{"formula": "uncovered (110) face of molybdenum", "case": "band of the bend of CH bonded to two C and Mo (the lower in wavenumber of 2 such; one mode per cell) at the reacting site before the step C5H5* → C5H4* + H* (earlier: Cp is adsorbed alone), A_cell = 1.1 nm²", "xc": "GGA-PBEsol", "remark": "not checked against measurements", "IR intensity per cell with the field normal to the surface [km/mol]": 7.1}
{"formula": "cassiterite (tin dioxide)", "case": "nickel substitutional on tin (NiSn), charge +1, spin 1/2, about C2v symmetry, nucleus: Ni with 6 O at 1.85 to 1.93 Å, part of the defect, 1.93 Å from the atom with the most spin", "xc": "DD-PBE0 on HSE06 geometries", "remark": "not checked against measurements", "NQCC of ⁶¹Ni [MHz]": -10.1}
{"formula": "Si nitride Si-N scission by HF (Si(OH)3-NH2 cluster, aqueous phase)", "case": "explicit solvation by 4 further H2O, 1 mol dm⁻³ etchant, by an associative mechanism", "xc": "ωB97M-V/SMD//B3LYP-D4", "remark": "this method missed its lab check", "electronic complexation energy (reactant complex minus separated reactants) [kJ/mol]": -69.4, "electronic energy of the Si–F bond-forming first transition state with respect to the separated reactants [kJ/mol]": -62.5, "electronic energy of the intermediate adduct with respect to the isolated reactants [kJ/mol]": -125.4, "electronic energy of the second transition state (Si–N bond breaking) with respect to the isolated reactants [kJ/mol]": -94.6, "electronic energy of the product complex relative to the isolated reactants [kJ/mol]": -116.5}
{"formula": "α-quartz silica", "sg": "P3_221", "case": "oxygen monovacancy neighboring an oxygen monovacancy (VO–VO), net spin moment: 0 μB for charge +2, 1 μB for charge +1", "xc": "HSE06 hybrid DFT", "remark": "one charge is never the lowest (negative U); an unsure charge correction; the carrier changes its orbital on the way; such barriers missed their lab check, and real ones can be far lower", "classical hole capture barrier at charge +1 from the configuration coordinate diagram [eV]": 0.90, "E_b (Marcus), hole capture, q = +1 [eV]": 0.51}
{"formula": "vanadium nitride", "sg": "P-6m2", "case": "vacancy-mediated migration of gallium, at a V lattice site with a paired V vacancy, rich limits bounded by the pure elements or by spontaneously forming vacancies, no competing compounds included", "xc": "optB86b-vdW on r²SCAN geometries", "remark": "the same calculation in r2SCAN missed its lab check; a structure wasn't relaxed in its final electronic state; diffusion in real samples may be far faster", "activation energy for diffusion including vacancy formation in the vanadium-rich limit [eV]": 6.79, "activation energy for diffusion including vacancy formation in the nitrogen-rich limit [eV]": 4.06}
{"formula": "amorphous mixed oxide of indium, gallium and zinc in the atomic proportions 1:3:2", "case": "O atom (of a hydroxyl; neighbours Ga at 1.86 Å (which has 4 O), Zn at 2.07 Å (5 O); H at 0.969 Å; 0.97 Å from the defect) at interstitial H (charge -1; as a hydroxyl; nearest metals Ga at 2.3 Å, Zn at 2.5 Å, Zn at 3.0 Å, In at 3.2 Å and Zn at 3.4 Å)", "xc": "r2SCAN meta-GGA", "remark": "not checked against measurements; a learned potential made the glass; metals trap two of the electrons, and in HSE06 such forms are almost never as stable as charge +1; without the cell's charged background, about 0.2 eV higher per unit of positive charge; with the core hole its sign may differ", "ΔE_B(O 1s, initial state) with respect to the pristine-film O average [eV]": 1.07, "O 1s binding energy shift without final-state effects, relative to the same atom in the absence of the defect [eV]": 1.05}
{"formula": "substitutional Zn at the Ni site 1.4 Å below the Al-terminated NiAl(100) surface", "xc": "RPBE on rescaled rev-vdW-DF2 geometries", "remark": "the same calculation in rev-vdW-DF2 missed its lab check on pure metals; the clean slab may be magnetic", "E_sub (Zn from Zn(s), Ni to FM Ni(s)) [eV]": 1.51}
{"formula": "reaction SiH2I2* → SiH2I* + I* on Ni-terminated δ-Ni2Si(100) (axes b < a < c) precovered with 5.7 CO per nm²", "case": "lateral cell area: 1.05 nm²", "xc": "harmonic transition-state theory on r²SCAN+rVV10//rev-vdW-DF2", "remark": "the same calculation in rev-vdW-DF2 missed its lab check on clean surfaces' barriers; the layer rearranges into a higher form than its reference, and a lower one may exist; it may split as it lands", "log10(k_f/s⁻¹) at 200 °C": 7.0, "log10(k_f/s⁻¹) at 300 °C": 8.1, "log10(k_f/s⁻¹) at 400 °C": 8.8}
{"formula": "anatase titanium dioxide", "case": "nickel substitutional on titanium (NiTi), net spin moment: 1 μB for charge +1, 0 μB for charge 0", "xc": "DD-r²SCAN", "remark": "the same atoms are lower as another defect; a lower electronic state was found; such values missed their lab check", "vertical emission energy for radiative capture of an electron by the defect in charge state +1 [eV]": 1.56}
{"formula": "zincblende indium phosphide", "case": "platinum interstitial (Pt_i), neutral point defects, number density 1·10²⁰ cm⁻³", "xc": "r²SCAN + T-matrix and Boltzmann transport", "remark": "this method missed its lab check; rough, as an atom is too loosely held to be harmonic", "avg. phonon-defect scattering rate (ΔIFC only, f = 0.5 THz) [ns⁻¹]": 1.0, "avg. phonon-defect scattering rate (ΔIFC only, f = 1 THz) [ns⁻¹]": 130, "avg. phonon-defect scattering rate (ΔIFC only, f = 1.5 THz) [ns⁻¹]": 91, "avg. phonon-defect scattering rate (ΔIFC only, f = 2 THz) [ns⁻¹]": 72, "avg. phonon-defect scattering rate (ΔIFC only, f = 3 THz) [ns⁻¹]": 62}
{"formula": "BH3(ads) → BH2(ads) + H(ads) on acetylacetonate-covered Rh(211) (1.7 ligands/nm²)", "case": "1.78 nm² cell, acac: acetylacetonate", "xc": "harmonic transition-state theory on RPBE//rev-vdW-DF2", "log10(k_f/s⁻¹) at 200 °C": 11.9, "log10(k_f/s⁻¹) at 300 °C": 12.2, "log10(k_f/s⁻¹) at 400 °C": 12.4}
{"formula": "hydroxylated m-ZrO2(-111) slab with 4.5 bridge-bonded OH per nm² of surface", "case": "C atom (in C12H10Co2O6; bonded to O and Co; one of 5 alike) of reacted dicobalt hexacarbonyl tert-butylacetylene (rearranged), adsorbate coverage of 0.75 per nm²", "xc": "r²SCAN+rVV10", "remark": "other products may be lower", "bond distance R(C–O) [Å]": 1.15, "bond distance R(C–Co) [Å]": 1.76, "height z (z = 0 at the top heavy atom of the adsorbate-free surface) [Å]": 2.0}
{"formula": "short-circuited W(110)/Hf0.5Zr0.5O2(001)/W(110) capacitor with a polar Pca2_1 film", "case": "8 cation planes thick, ordered alloy, bcc W strained to fit the film, abrupt single-domain model, polarization counted from cubic fluorite, with Pt in place of the metal of the electrode's first plane at its top interface, at the bottom electrode", "xc": "RPBE on r²SCAN+rVV10 geometries", "remark": "the same calculation in r2SCAN+rVV10 missed its lab check; an electrode reconstructed; includes any change in the interface's bonding", "electron barrier with polarization pointing away from the electrode minus that with it pointing toward the electrode [eV]": -0.31}
{"formula": "6-cation-layer free-standing (0001) slab of hexagonal wurtzite GaN (P63mc)", "case": "2×2 supercell, 4 F⁻ adsorbed on the positive surface and as many H⁺ on the negative surface per 35 Å² cell", "xc": "r²SCAN on r²SCAN+rVV10 geometries", "remark": "not checked against measurements; the relaxation didn't fully converge; unsure, as the film's gap is nearly or fully closed in r2SCAN+rVV10; includes the effect of the field from its faces' net charge", "slab energy in excess of the bulk crystal and free HF at 0 K, divided by the total area of both surfaces [J/m²]": 0.197, "total energy minus the energies of bulk wurtzite (B4, P63mc) and isolated HF at 0 K [meV per cation]": 36.0, "HF uptake energy of the bare film, normalised to the number of charge pairs placed on its faces (negative if favourable) [eV]": -3.398}
{"formula": "amorphous mixed oxide of indium, gallium and zinc in the atomic proportions 1:2:1", "case": "Zn atom (bonded to 3 O; to 4 O without the defect; 1.81 Å from the defect) at an O vacancy (charge 0; the missing O was bonded to 2 Ga and 2 Zn; nearest metals Ga at 1.3 Å, Zn at 1.8 Å, Zn at 2.0 Å, Ga at 2.4 Å and Ga at 3.2 Å)", "xc": "r2SCAN meta-GGA", "remark": "such values missed their lab check; a learned potential made the glass; includes a lasting rearrangement of the glass", "⁶⁷Zn NMR quadrupolar coupling parameter C_Q [MHz]": 29.2, "η (EFG)": 0.24}
{"formula": "C", "sg": "Fd-3m", "case": "Si on C's site next to interstitial C, in its lowest form at each charge", "xc": "HSE06 hybrid DFT", "minimum eigenvalue of the elastic dipole tensor P(q = +1), electron chemical potential at the VBM (positive for a defect that expands the host) [eV]": 37.1, "intermediate principal component of the defect elastic dipole in charge state +1, Fermi energy at the valence-band maximum, positive for a defect that expands the host [eV]": 47.2, "elastic dipole tensor, max. principal value (q = +1, E_F at VBM, > 0 for expansion) [eV]": 82.4}